First-principles data

1. AuAlF4 (Cmmm): PBEsol (remark: without LO-TO splitting) highest Γ-point phonon frequency 619 cm-1
2. Hf3InN4 (Pm-3m, no. 221): r2SCAN B_0 242 GPa
3. Al3B3N5As (Cm, no. 8): HSE06@PBE computed band-gap energy 1.87 eV
4. TaV2W3 (Cmmm, no. 65): LDA volume per atom 14.8 Å^3/atom